Compound; Symmetry; Case; Method; Remark; Result
TiO2; -; C migration by the vacancy mechanism, rutile, on O's site, paired with a vacancy of O, charge 0; RPA+ on HSE06's orbitals; "The test that the top is a first-order saddle didn't settle; In earlier runs, with structures that HSE06 relaxed itself, its barrier was 1.49 eV, so r2SCAN's may not suit this or the later methods; this method missed its lab check"; migration energy barrier for 3D percolation 1.61 eV
ZrO2 (zirconium oxide); P2_1/c; manganese interstitial migration, monoclinic, q=+3, unpaired electrons: 4; HSE06; -; migration energy along [1 0 1] 2.58 eV
C; Fd-3m; tin interstitial migration, diamond-cubic, q=+2; r²SCAN; "r2SCAN's barrier changed by -0.55 eV from the smaller supercell to the larger, so it may not be converged in the cell's size; In r2SCAN a form with the displaced host atom further from the guest, or the host further rearranged, lies up to 0.5 eV below the lowest compact form"; migration energy (E_m) for three-dimensional transport 4.26 eV
Ni2SiO4; Pnma; Ni migration by the vacancy mechanism, charge: 2, path: the easiest; r²SCAN+U on a learned potential's paths; -; barrier height for migration 1.02 eV
GeO2; -; sodium interstitial migration, α-quartz, q=+1; RPA+ on r²SCAN's orbitals; "1 of the search's elastic bands or relaxations gave no result, which could hide a lower path; this method missed its lab check"; migration energy along the [0 0 1] direction 0.09 eV
HfO2; P21/c; Br migration by the interstitial mechanism, monoclinic, charge +1; HSE06; -; ΔE_m for migration in the (1 0 0) plane 1.71 eV
K2PtCl4; P4/mmm; K migration by the vacancy mechanism, charge: 1, path: the easiest; r²SCAN+rVV10 on a learned potential's paths; -; barrier height for migration 0.58 eV
Ba2InAlO5 (barium indium aluminum oxide); P6_3/mmc; barium vacancy diffusion, ion charge: 2, path: the easiest; r²SCAN on a learned potential's paths; -; barrier height for migration 1.79 eV
Y2O3; Ia-3; Ar migration by the interstitial mechanism, bixbyite, charge 0; HSE06; -; migration energy (E_m) for three-dimensional transport 1.80 eV
delafossite CuScO2; R-3m; Cu migration by the interstitial mechanism, charge: 1, path: the easiest; HSE06 on a learned potential's paths; -; barrier height for migration 0.26 eV
In2O3 (indium oxide); Ia-3; vanadium interstitial migration, bixbyite, q=+3, unpaired electrons: 2; HSE06; -; migration energy (E_m) for three-dimensional transport 1.61 eV
ZnS; F-43m; Cl migration by the vacancy mechanism, zinc-blende, on S's site, paired with a vacancy of S, charge +1; HSE06; -; migration energy (E_m) for three-dimensional transport 2.80 eV
GaAs; -; Ar migration by the interstitial mechanism, zinc-blende, charge 0; RPA+ on r²SCAN's orbitals; -; migration energy barrier for 3D percolation 1.03 eV
Si3N4; P63/m; Br migration by the interstitial mechanism, β-phase, charge -1; HSE06; -; migration energy along [0 0 1] 0.02 eV
Ga2O3 (gallium oxide); -; diffusion of the Al_Ga-V_Ga complex, β-phase, q=-3; RPA+ on HSE06's orbitals; "r2SCAN's barrier changed by -0.31 eV from the smaller supercell to the larger, so it may not be converged in the cell's size; r2SCAN's value in the smaller cell, where this and the later corrections are taken, differs from the larger cell's by 0.31 eV; this method missed its lab check"; migration energy along the [0 1 0] direction 2.18 eV
GaN; -; La migration by the interstitial mechanism, wurtzite, charge +3; RPA+ on HSE06's orbitals; "In r2SCAN a form with the displaced host atom further from the guest, or the host further rearranged, lies up to 0.8 eV below the lowest compact form; In earlier runs, with structures that HSE06 relaxed itself, its barrier was 0.84 eV, so r2SCAN's may not suit this or the later methods; this method missed its lab check"; ΔE_m for migration in the (0 0 1) plane 0.87 eV